| crystal | space group | system | functional | remark | result |
|---|---|---|---|---|---|
| Mn_W in free-standing monolayer 2H-WS₂ | - | - | r2SCAN+rVV10 + spin-orbit coupling | such values missed their lab check | transition level above valence band (-1/-2) 2.33 eV; transition level below conduction band (-1/-2) -0.62 eV; transition level relative to the vacuum level (-1/-2) -3.40 eV |
| InGaZnO4 | P2/m | Al on Ga's site next to a vacancy of O, with its cations ordered, on the O site with 1 Ga + 3 In neighbours at a mean 2.15 Å, net spin 0 μB at charge +2 and 1 μB at charge +1 | r2SCAN | one charge is never the lowest (negative U); the pair isn't bound at some charges; one charge would lose its carrier to a band; such values missed their lab check | relaxation energy (charge +2, from the geometry of charge +1) 0.82 eV; Huang Rhys factor (charge +2, from the geometry of charge +1) 31; effective phonon energy (charge +2, along the +2/+1 configuration coordinate) 20 meV; effective phonon energy (charge +1, along the +2/+1 configuration coordinate) 17 meV; emission width at 0 K (hole capture at charge +1) 0.42 eV |
| Ru(0001) with 4.0 Cl/nm² on the terrace | - | etch step *RuCl3 + *Cl → RuCl4(g) (the Ru is an adatom, and takes Cl from the terrace), lateral cell area of 1.01 nm² | RPBE//r2SCAN+rVV10 | not checked against measurements; a structure isn't fully relaxed; its electronic state is in doubt; the open-shell product is less sure | reaction energy (to the separated products) 3.26 eV |
| polycrystalline fcc Ir conductor line with an insulating liner 1 nm thick | - | aspect ratio 2, 295 K, diffuse walls, grain length = line width | PBEsol + spin-orbit coupling + a Boltzmann-Landauer line model | not checked against measurements; some of the line model's inputs missed their lab checks | resistance per length (8 nm wide trench) 2190 Ω/μm; resistance per length (10 nm wide trench) 1060 Ω/μm; resistance per length (15 nm wide trench) 312 Ω/μm; resistance per length (20 nm wide trench) 140 Ω/μm; resistance per length (50 nm wide trench) 14.2 Ω/μm; resistance per length (12 nm wide trench) 601 Ω/μm |
| amorphous HfO2 with 6.7 OH per nm² | - | reaction C6H9* + H* → BuCCH at a full inhibitor layer of 1-hexyne (bound by BuCCH + OH* → C6H9* + H2O; 5.0 per nm²), 1.19 nm² cell | ωB97M-V//r2SCAN+rVV10 | r2SCAN+rVV10 missed its lab check on layers' densities and losses; one patch of a glass that a learned potential made; the reference surface relaxed to a lower form | activation barrier 0.95 eV; reaction energy (to the adsorbed products) 0.05 eV; reaction energy (to the separated products) 0.65 eV; desorption energy of the gaseous product 0.60 eV |
| (100)-oriented orthorhombic Hf₀.₅Zr₀.₅O₂ on amorphous SiO₂ | - | Hf atom (bonded to 6 O at 2.05 to 2.10 Å; 2.2 Å from the defect's centre; 4.1 Å into the orthorhombic Hf0.5Zr0.5O2 from the interface) at an O vacancy (charge +2; 5.7 Å into the orthorhombic Hf0.5Zr0.5O2 from the interface) in a stack | PBEsol ΔSCF on HSE06 geometries | atoms' shifts narrowly missed their lab check; one small model of the interface; the alloy is an ordered stand-in; atoms move off their sites; the defect has rebonded away from its first site; the frozen core made Hf's shifts 21% too large in test molecules | core-level Hf 4f binding-energy shift (relative to the mean line inside the orthorhombic Hf0.5Zr0.5O2 without the defect) 0.21 eV; initial-state part of the Hf 4f shift (relative to the mean line inside the orthorhombic Hf0.5Zr0.5O2 without the defect) 0.20 eV; final-state (screening) part of the Hf 4f shift (relative to the mean line inside the orthorhombic Hf0.5Zr0.5O2 without the defect) 0.01 eV |
| O vacancy with 2 N in place of 2 O beside it near the interface of amorphous Al₂O₃ on amorphous In₃GaZn₂O₈ | - | in the amorphous In₃GaZn₂O₈, 0.4 Å away from interface 1 | TASK | one site in one model; a metastable level in HSE06; the glass itself may hold the carrier; an unsure charge correction; the same calculation in HSE06 missed its lab check | transition level above valence band of amorphous In3GaZn2O8 (+4/+3) 1.69 eV |
| chlorine-terminated silicon (100) in the 2×1 reconstruction (one Cl at each end of every dimer) | - | one impact of a neutral 15 eV Ar atom, incident along the normal, aimed at a point 0.1 Å from the highest Si atom, on a line that passes 0.75 Å from Cl 1.9 Å above the top and 0.10 Å from Si at the top, slab at 0 K, depths below the host's highest atom, negative above it | r2SCAN molecular dynamics | one trajectory, not a mean | kinetic energy of the slab (at 477.9 fs) 3.66 eV |
| bixbyite In2O3 | Ia-3 | Se on O's site, charge 0 | r2SCAN | such values missed their lab check | initial-state O 1s binding-energy shift from the perfect crystal (one atom 3.4 Å from the defect's centre, the lower in value of 2 sorts there) -0.05 eV; initial-state O 1s binding-energy shift from the perfect crystal (one atom 3.4 Å from the defect's centre, the higher in value of 2 sorts there) 0.06 eV; initial-state O 1s binding-energy shift from the perfect crystal (mean over 2 atoms 3.6 Å from the defect's centre) 0.06 eV; initial-state O 1s binding-energy shift from the perfect crystal (one atom 4.3 Å from the defect's centre) 0.27 eV; initial-state O 1s binding-energy shift from the perfect crystal (one atom 4.4 Å from the defect's centre) 0.22 eV; initial-state O 1s binding-energy shift from the perfect crystal (one atom 4.5 Å from the defect's centre) 0.25 eV |
| Co | P63/mmc | cleavage through a sheet of Pd on Co sites in the (0001) plane, 4.78 Pd per nm² or 1 per 4 primitive cells of the plane, neutral cell, cut between atomic planes 1.98 Å apart | PBEsol | this method missed its lab check | change in the relaxed work of separation per Pd atom (its segregation energy from the crystal to the new surface, negative if it embrittles) -0.67 eV; relative change in the relaxed work of separation (from the pure crystal's) -10.1 % |
| 2H-MoSe2 (P63/mmc) with V on 12.5% of the Mo sites (2.0×10²¹ cm⁻³) | - | bulk layered crystal, periodic array of neutral dopants, at the undoped r2SCAN+rVV10 lattice, no spin-orbit coupling | r2SCAN on r2SCAN+rVV10 geometries | not checked against measurements | energy of the conduction valley at 0.25 of the way from K to H relative to the band edge (undoped host) 0.179 eV; change on doping in the energy of the conduction valley at 0.25 of the way from K to H relative to the band edge -0.057 eV; depth of the valence valley at K below the valence band edge (undoped host) 0.323 eV; change on doping in the depth of the valence valley at K below the valence band edge 0.067 eV |
| bare β-Si3N4(10-10) | - | etch step HCl(g) → Cl (on 1 Si) + H (on 1 N) (HCl splitting its H-Cl bond, starting over Si and N), 1.32 nm² cell | rev-vdW-DF2//r2SCAN+rVV10 | not checked against measurements | adsorption energy before reaction (negative if bound) -0.63 eV |
| AlHI₂ on the mixed aluminum/cobalt-terminated CoAl (110) surface | - | - | detailed balance with unit sticking on r2SCAN+rVV10//rev-vdW-DF2 | the same calculation in rev-vdW-DF2 missed its lab check on binding energies; an adsorbate has partly split; some starts fell apart, so it may be short-lived; the slab's lower magnetic state isn't used | log10 of the desorption rate constant in s⁻¹ (200 °C) -22.7; log10 of the desorption rate constant in s⁻¹ (300 °C) -15.8; log10 of the desorption rate constant in s⁻¹ (400 °C) -10.9 |
| bare TiN(100) | - | ordered monolayer of the amine C12H27N (R-NH2 → RNH2*, R = dodecyl), 3.74 molecules per nm², 1 per cell | BEEF-vdW on rev-vdW-DF2 geometries | not checked against measurements | reaction energy per molecule (from the uncoated surface and the gas, negative if favourable) -0.99 eV; work function of the uncoated surface 3.15 eV |
| Cu₂O(100) surface bearing 5.6 bridging OH groups per nm², representing the native oxide of copper | - | reaction O-H* + Ru(EtCp)(dmpd) → O-Ru(dmpd)* + EtCpH (Ru(EtCp)(dmpd) = (2,4-dimethylpentadienyl)(ethylcyclopentadienyl)ruthenium), lateral cell area: 1.43 nm² | r2SCAN+rVV10 | not checked against measurements | reaction energy (from the separated reactants to the adsorbed products) 0.02 eV; reaction energy (from the separated reactants to the separated products) 1.41 eV; reaction energy (from the separated reactants to the separated products, with the surface annealed) 0.99 eV; desorption energy of the gaseous product 1.39 eV |
| Co atom inserted into amorphous HfSiO₄ | - | net charge +2, mean of the cells | HSE06 on r2SCAN geometries | not checked against measurements; a learned potential made the glass | barrier to migrate 10 Å from its lowest site 1.73 eV |
| SiC | F-43m | recoiling C atom, bonded to 4 Si, 184-atom cell at 0 K, kicked along [1 0.08 0.09], 55° from pointing at a bonded neighbour, on a line that passes 0.5 Å from the C atom 4.3 Å ahead, one trajectory after a recoil of 22.6 eV | PBEsol on r2SCAN geometries | not checked against measurements | potential energy over the perfect crystal's (at the trajectory's highest frame) 17.27 eV |
| wurtzite AlN with a B cation site fraction of 25% and every dopant column along c fully occupied | - | no applied stress, Al₃₆B₁₂N₄₈ supercell, polarization reversed uniformly by way of the layered hexagonal phase | r2SCAN | the same calculation in r2SCAN+rVV10 missed its lab check; real films switch at far lower fields | intrinsic coercive field from the path's steepest slope (forward) 41.0 MV/cm; intrinsic coercive field from the path's steepest slope (backward) 41.0 MV/cm |
| anatase (TiO₂)_8 containing 5 substitutional Hf at Ti positions | - | one special quasirandom structure, stress-free, space group P2, ideal anatase axes ordered a ≤ b, monodomain, fixed strain, T = 0 K | LDA | the same calculation in r2SCAN+rVV10 missed its lab check | mean static permittivity 20.2; static permittivity along a 22.1; static permittivity along b 22.1; static permittivity along c 16.3 |
| Mo | Im-3m | free-standing 1.78 nm thick (110) film, 8 atomic layers, with 7.1 H atoms/nm² adsorbed in an ordered layer on the top face, 300 K, current along [1-1-1], by projection on atomic spheres | r2SCAN | - | share of the ballistic conductance (on the adsorbed H) 0.1 %; share of the ballistic conductance (layer 1 from the top) 17.7 %; share of the ballistic conductance (layer 2 from the top) 9.8 %; share of the ballistic conductance (layer 3 from the top) 10.8 %; share of the ballistic conductance (layer 4 from the top) 10.5 %; share of the ballistic conductance (layer 5 from the top) 10.7 % |
| BAs (boron arsenide) | F4̄3m, No. 216 | slip by 1/6[112̄] on the (111) plane, glide-set plane, n-type with a carrier density of 10×10²⁰ cm^-3 | PBEsol on r2SCAN geometries | not checked against measurements | unstable stacking fault energy (relaxed only along the normal) 2350 mJ/m²; fault energy after the whole slip (relaxed only along the normal) 46.9 mJ/m² |
| bare GaN(10-10) | - | ordered monolayer of the thiol C18H38S (R-SH → RS* + H*, R = octadecyl, H* on a surface anion) | r2SCAN+rVV10 on rev-vdW-DF2 geometries | not checked against measurements; a small difference, which magnifies errors | reaction energy per added molecule (on going from 2.43 to 3.04 per nm², negative if favourable) -4.8 eV; reaction energy per added molecule (on going from 3.04 to 4.06 per nm², negative if favourable) -4.5 eV |
| aqueous hydrolysis of the Si-N bond of SiF₃-N(SiH₃)₂ (Si3N4 cluster model) assisted by F⁻ | - | 3 additional explicit H₂O, etchant at 1 mol L⁻¹, associative reaction path | r2SCAN-D4/SMD//B3LYP-D4 | this method missed its lab check | Gibbs energy of the reactant complex relative to the separated reactants (25 °C) 34.2 kJ/mol; Gibbs energy of the first intermediate relative to the separated reactants (adduct, 25 °C) -34.6 kJ/mol; Gibbs energy of the second transition state relative to the separated reactants (Si-O forms, 25 °C) -15.2 kJ/mol; Gibbs energy of the second intermediate relative to the separated reactants (adduct, 25 °C) -25.1 kJ/mol; Gibbs energy of the third intermediate relative to the separated reactants (adduct, 25 °C) 9.5 kJ/mol; Gibbs energy of the fourth transition state relative to the separated reactants (Si-F breaks and H transfer, 25 °C) 20.5 kJ/mol |
| ZrAs₂ (zirconium diarsenide) | Pnma, No. 62 | r2SCAN-relaxed structure, b < a < c | LAK | - | ballistic conductance per area (across the (111) plane) 0.112 ×10¹⁵ S/m² |
| gaseous ZrF3 | - | name: zirconium trifluoride | CCSD(T)//ωB97X-D3(BJ) | - | vertical ionization energy 8.19 eV |
| pair of neutral H and Ti atoms in vacuum | - | zero of energy at infinitely separated atoms, lowest electronic state obtained | scalar-relativistic CCSD(T) | not checked against measurements | interaction energy (0.25 Å apart) 373.0 eV; interaction energy (0.3 Å apart) 256.7 eV; interaction energy (0.35 Å apart) 180.1 eV; interaction energy (0.4 Å apart) 128.5 eV; interaction energy (0.45 Å apart) 92.92 eV; interaction energy (0.5 Å apart) 68.29 eV |
| Sb_i in CDO (SiCOH), CH3/Si = 2/3 | - | defect charge -1, energetically preferred site of each cell, arithmetic mean over cells | r2SCAN | this method missed its lab check; the glass is a bond-switching model | distance from Sb to its nearest atom 2.21 Å |
| hexagonal La₂O₃(0001) hydroxylated to 10.0 OH groups per nm² | - | band of the bend of OH bonded to three La (the 2nd highest in wavenumber of 6 such; one mode per cell), lateral cell size 1.2 nm² | rev-vdW-DF2 | not checked against measurements; one of several forms of this termination | infrared intensity (per cell, field normal to the surface) 1.7 km/mol |
| AlN(10-10), with one F on each top Al and one H on each top N | - | etch step *NH + HBr(g) → Br (on 1 Al) + *NH-H (HBr splitting its H-Br bond), 0.93 nm² cell | r2SCAN+rVV10 | not checked against measurements | adsorption energy before reaction (negative if bound) -0.43 eV; reaction energy (from the separated reactants to the product) 1.64 eV |
| methyl-functionalized amorphous SiO₂ (model of SiOCH) with 2.8 Si-CH₃/nm² and 1.4 OH/nm² | - | pentanenitrile adsorbed, lateral cell area: 1.45 nm² | rev-vdW-DF2//r2SCAN+rVV10 | not checked against measurements; one patch of a glass that a learned potential made; the slab may have a lower form | molecular adsorption energy (negative if bound) -0.85 eV |
| amorphous In-Ga-Zn oxide (In:Ga:Zn = 4:2:3) | - | O atom (bonded to 2 In and 2 Zn; 3.57 Å from the defect) at an O vacancy holding two H (charge +2; as one H on metal and a hydroxyl; the missing O was bonded to 4 In; nearest metals In at 2.1 Å, In at 2.3 Å, In at 2.6 Å, In at 2.6 Å and In at 3.3 Å) | LAK on r2SCAN geometries | such values missed their lab check; a learned potential made the glass | quadrupole coupling C_Q of ¹⁷O -4.04 MHz |
| the aqueous cleavage of the Si-O bond of Si(OSiH3)2(OH)-OH (a cluster model of SiO2) by H3PO4 | - | 3 further explicit waters, etchant at 1 mol/L, associative path | ωB97M-V/SMD//B3LYP-D4 | this method missed its lab check; the change with temperature is unreliable | Gibbs energy barrier at 80 °C (largest rise from the reactants or any minimum reached first) 73.1 kJ/mol; log10 of the Eyring rate per bond in s⁻¹ (80 °C, 1 mol/L of etchant) 2.1; Gibbs energy barrier at 160 °C (largest rise from the reactants or any minimum reached first) 90.2 kJ/mol; log10 of the Eyring rate per bond in s⁻¹ (160 °C, 1 mol/L of etchant) 2.1 |